With r2SCAN on HSE06 geometries, we obtain for P on C's site next to P on Si's site in 4H-SiC (P63mc) (4H polytype, charge +1, spin 1/2, on the hexagonal site of C and the quasi-cubic site of Si, about Cs symmetry, nucleus: Si with 4 C at 1.87 to 1.91 Å, 3.11 Å from the atom with the most spin, mean of 2 alike) (remark: this charge is never the stable one; rough, as it's sensitive to the k-mesh; the isotropic part lacks core polarization) an A_iso(²⁹Si) of -18.3 MHz and an anisotropic ²⁹Si hyperfine constant b (A∥ = a + 2b) of -1.37 MHz.